tetragonal Ag$_2$CdGeTe$_4$ in I$\bar{4}$ was studied in r²SCAN with spin–orbit coupling (remark: The undoped crystal's own electrons and holes change the coefficient by 10 μV/K or more up to 10¹⁸ per cm³ at 300 K, up to 10¹⁹ at 600 K and up to 10²⁰ at 900 K, and the second set's often at heavier doping and lower temperature too. Those values, of which some even have their sign reversed, hang on the gap, and on giving electrons and holes the same relaxation time. r2SCAN usually makes a gap too narrow. HSE06 gives these bands a gap of 0.61 eV), where its intrinsic Seebeck coefficient at 300 K equals -255 μV K⁻¹, its intrinsic Seebeck coefficient at 600 K equals -129 μV K⁻¹ and its intrinsic Seebeck coefficient at 900 K equals -63 μV K⁻¹.
Ag9BS6 in P1 was studied in r²SCAN with spin–orbit coupling (remark: The undoped crystal's own electrons and holes change the coefficient by 10 μV/K or more up to 10¹⁸ per cm³ at 600 K and up to 10¹⁹ at 900 K, and the second set's often at heavier doping and lower temperature too. Those values, of which some even have their sign reversed, hang on the gap, and on giving electrons and holes the same relaxation time. r2SCAN usually makes a gap too narrow. HSE06 gives these bands a gap of 1.17 eV), where its intrinsic S(600 K) along the σ$_{max}$ axis equals -460 μV K⁻¹, its intrinsic S(900 K) along the σ$_{max}$ axis equals -311 μV K⁻¹, its 600 K undoped thermopower along the axis of second-highest σ equals -394 μV K⁻¹, its 900 K undoped thermopower along the axis of second-highest σ equals -288 μV K⁻¹, its 600 K undoped thermopower along the axis of third-highest σ equals -450 μV K⁻¹ and its 900 K undoped thermopower along the axis of third-highest σ equals -301 μV K⁻¹.
monoclinic AsCaZn in C2/m was studied in r²SCAN with spin–orbit coupling (remark: The undoped crystal's own electrons and holes change the coefficient by 10 μV/K or more up to 10¹⁸ per cm³ at 600 K and up to 10¹⁹ at 900 K, and the second set's often at heavier doping and lower temperature too. Those values hang on the gap, and on giving electrons and holes the same relaxation time. r2SCAN usually makes a gap too narrow. HSE06 gives these bands a gap of 0.77 eV), where its 300 K undoped thermopower along the axis of third-highest σ equals 20 μV K⁻¹, its 600 K undoped thermopower along the axis of third-highest σ equals -78 μV K⁻¹ and its 900 K undoped thermopower along the axis of third-highest σ equals -127 μV K⁻¹.
Within r²SCAN with spin–orbit coupling, monoclinic GeSc$_4$Te$_4$ in C2/m (remark: The undoped crystal's own electrons and holes change the coefficient by 10 μV/K or more up to 10²⁰ per cm³ at 300 K, up to 10²⁰ at 600 K and up to 10²⁰ at 900 K, and the second set's often at heavier doping and lower temperature too. Those values, of which some even have their sign reversed, hang on the overlap, and on giving electrons and holes the same relaxation time. r2SCAN can close a real gap. HSE06 gives these bands no gap) is found to have a 300 K undoped thermopower along the axis of third-highest σ of -14 μV K⁻¹, a 600 K undoped thermopower along the axis of third-highest σ of -18 μV K⁻¹ and a 900 K undoped thermopower along the axis of third-highest σ of -16 μV K⁻¹.